Simulation summary

Crystal  System  Functional  Remark  ¹⁷O NMR quadrupolar coupling parameter C_Q [MHz]
a-InGaZnO₄ (cooling rate 270 K/ps)  O atom (bonded to 3 In and 1 Zn; 3.68 Å from the defect) at interstitial H (charge -1; as a hydroxyl; nearest metals Ga at 2.2 Å, In at 2.6 Å, In at 2.6 Å, Zn at 2.9 Å and In at 3.4 Å)  LAK on r2SCAN geometries  such values missed their lab check; a learned potential made the glass; it may ionize in a larger cell; metals trap two of the electrons, and in HSE06 such forms are almost never as stable as charge +1; the sign means little, as η is near 1  -2.24